* Y4NiCu3 in Pm: r²SCAN ρ × λ (worst axis) 24.8 ×10⁻¹⁶ Ω m²
* β-diniobium carbide: r²SCAN ρ × λ (worst axis) 22.9 ×10⁻¹⁶ Ω m²
* orthorhombic HfTiFe in Imma: r²SCAN ρ × λ (worst axis) 32.1 ×10⁻¹⁶ Ω m², spin polarization P of the electric current 18 %
* Sr3SnBi4 in Pmn21: r2SCAN+rVV10 ρ × λ (worst axis) 56.6 ×10⁻¹⁶ Ω m²
* LaFe2Al9 in P6/mmm: r²SCAN ρ × λ (worst axis) 110 ×10⁻¹⁶ Ω m²
* monoclinic Sr4CaAg2 in P21/m: r²SCAN ρ × λ (worst axis) 30.0 ×10⁻¹⁶ Ω m²
* rhombohedral Au2GaAl in R3m: r²SCAN ρ × λ (worst axis) 9.96 ×10⁻¹⁶ Ω m²
* ScZrAu2Zn2 in P-3m1: r²SCAN ρ × λ (worst axis) 16.2 ×10⁻¹⁶ Ω m², spin polarization P of the electric current 8 %
* orthorhombic LaScCo10 in Pmmm: r²SCAN ρ × λ (worst axis) 24.5 ×10⁻¹⁶ Ω m², spin polarization P of the electric current 67 %
* La4YMg2 in R-3m: r²SCAN ρ × λ (worst axis) 28.3 ×10⁻¹⁶ Ω m²
* rhombohedral YSc3Ni4 in R-3m: r²SCAN ρ × λ (worst axis) 11.8 ×10⁻¹⁶ Ω m²
* monoclinic Cr5As in C2/m: r²SCAN ρ × λ (worst axis) 159 ×10⁻¹⁶ Ω m²
* monoclinic Ni2In9 in P2/m: r²SCAN ρ × λ (worst axis) 17.3 ×10⁻¹⁶ Ω m²
* orthorhombic gold diantimonide in Cmcm: r2SCAN+rVV10 ρ × λ (worst axis) 15.8 ×10⁻¹⁶ Ω m²
* Ba3Pt8Ag in R3m: r²SCAN ρ × λ (worst axis) 16.8 ×10⁻¹⁶ Ω m²
* orthorhombic Sr2Ga2Ge3 in Cmcm: r²SCAN ρ × λ (worst axis) 34.4 ×10⁻¹⁶ Ω m²
* monoclinic W4Al17 in C2/c: r²SCAN ρ × λ (worst axis) 68.3 ×10⁻¹⁶ Ω m²
* tetragonal La2Cu3Ga4Sn in P-4m2: r²SCAN ρ × λ (worst axis) 30.9 ×10⁻¹⁶ Ω m²
* tetragonal Ta3B2 in P4/mbm: r²SCAN ρ × λ (worst axis) 18.0 ×10⁻¹⁶ Ω m²
* orthorhombic TiNi5Pt6 in Cmmm: r²SCAN ρ × λ (worst axis) 11.3 ×10⁻¹⁶ Ω m², spin polarization P of the electric current 26 %
* tetragonal Pt7BiSb2 in I4/mmm: r²SCAN ρ × λ (worst axis) 28.3 ×10⁻¹⁶ Ω m²
* hexagonal PrPdSb in P63/mmc: r²SCAN ρ × λ (worst axis) 111 ×10⁻¹⁶ Ω m²
* Y2Rh3ZnSi4 in P-4m2: r²SCAN ρ × λ (worst axis) 28.8 ×10⁻¹⁶ Ω m²
* monoclinic Ti2Ta4C3S3 in C2/c: r²SCAN ρ × λ (worst axis) 29.9 ×10⁻¹⁶ Ω m²